formula & space group & system & theory & result \\
\hline
Br6 Hg1 Sr1 Tl2 & #146 & - & r2SCAN+rVV10 & energy spacing of the two uppermost valence bands 0.02 eV \\
Ag8 Au4 Bi1 & #25 & - & r2SCAN meta-GGA & Ag–Ag nearest-neighbor distance 2.82 Å; nearest-neighbour bond length d(Ag–Au) 2.85 Å; nearest-neighbour bond length d(Ag–Bi) 2.91 Å; Au–Au nearest-neighbor distance 2.96 Å \\
Cu1 Ga1 Mg1 & #62 & - & r2SCAN meta-GGA & hyperbolic window width 0.00 eV; ⟨ε$_{2}$^inter⟩ (800–2500 nm) 54 \\
Mg1 Mo1 O6 Sc2 & #1 & - & r2SCAN+U & antiferromagnetic ordering temperature 10 K; T$_{MF}$ 14 K; Curie–Weiss temperature -5.4 K; bandwidth of the spin-wave dispersion 4.8 meV; maximum magnon velocity 1.9 km s⁻¹; min. magnon speed 0.84 km s⁻¹ \\
SnBS3 & P21/c & 119Sn Mössbauer spectrum & r2SCAN+rVV10 & isomer shift at Sn nuclei (CaSnO$_{3}$ or SnO$_{2}$ standard) 3.62 mm/s; ΔE$_{Q}$(Sn) 0.87 mm/s; tin electric field gradient (V$_{zz}$) -9.71 ×10²¹ V/m²; asymmetry parameter of the electric field gradient at Sn 0.70 \\
Ge1 Rh1 Zr1 & #62 & - & r2SCAN meta-GGA & formation energy -1.00 eV per atom \\
Ca1 Ge2 Pt1 Zn1 & #119 & - & r2SCAN meta-GGA & volume-normalized absorption cross section of a small nanosphere in water (400–700 nm) 14 μm²/μm³; volume-normalized absorption cross section of a small nanosphere in water (700–1350 nm) 9.4 μm²/μm³ \\
Al1 C1 Fe1 Y2 & #123 & - & r2SCAN meta-GGA & ⟨q$_{Bader}$⟩(Y) 1.61 e; ⟨q$_{Bader}$⟩(Fe) 0.02 e; ⟨q$_{Bader}$⟩(Al) -1.39 e; ⟨q$_{Bader}$⟩(C) -1.84 e \\